{"formula": "BiGaSe2Te", "sg": "#11", "case": "at 3 GPa", "xc": "rVV10", "density of states within about 0.2 eV of the Fermi level [states/eV per atom]": 0.102}